DFT results

## TlLaP2S6 (P21/c)
r²SCAN results
magnetic moment per atom: 0.00 μ_B/atom

## Ni$_3$In (Pm$\bar{3}$m, no. 221)
r²SCAN results
magnetic moment per atom: 0.23 μ_B/atom

## Pm$_6$CuS$_5$ (C2/m, no. 12)
r²SCAN results
remark: 4f moments left out
magnetic moment per atom: 0.00 μ_B/atom

## NbGeAs (P4/nmm, no. 129)
GGA-PBEsol results
magnetic moment per atom: 0.00 μ_B/atom

## elpasolite Cs$_2$LiLaCl$_6$
r²SCAN+rVV10 results
magnetic moment per atom: 0.00 μ_B/atom

## A15 Ti$_3$Au
r²SCAN results
magnetic moment per atom: 0.00 μ_B/atom

## thortveitite (Sc2Si2O7) (C2/m)
r²SCAN0 results
magnetic moment per atom: 0.00 μ_B/atom

## YTh2 (P-3m1)
r²SCAN+D4 results
magnetic moment per atom: 0.00 μ_B/atom

## Dy$_2$Cd$_7$ (P$\bar{3}$m1, no. 164)
r²SCAN results
remark: 4f moments left out
magnetic moment per atom: 0.00 μ_B/atom

## ordered Mg$_{0.8}$Zn$_{0.2}$O (Cmc2$_1$, no. 36)
HSE results
magnetic moment per atom: 0.00 μ_B/atom

## In$_3$Al$_8$AsP$_{12}$ (P1, no. 1)
r²SCAN results
magnetic moment per atom: 0.00 μ_B/atom

## CrVW$_2$O$_8$ (C2/m, no. 12)
r²SCAN+U results
magnetic moment per atom: 0.58 μ_B/atom

## V$_6$MnGe (Pm$\bar{3}$, no. 200)
r²SCAN results
magnetic moment per atom: 0.01 μ_B/atom

## Cs$_6$Ge$_2$O$_7$ (P2$_1$/c, no. 14)
r²SCAN results
magnetic moment per atom: 0.00 μ_B/atom

## ordered CdSe$_{0.75}$S$_{0.25}$ (Pmn2$_1$, no. 31)
HSE06+D3 results
magnetic moment per atom: 0.00 μ_B/atom

## TiW7 (Im-3m)
GGA-PBEsol results
magnetic moment per atom: 0.00 μ_B/atom